Simulation summary

With r2SCAN, we obtain for the Zn3SSeTe (100) surface (space group No. 44) (6.0 Å thin film) a CBM depth below vacuum of 3.53 eV.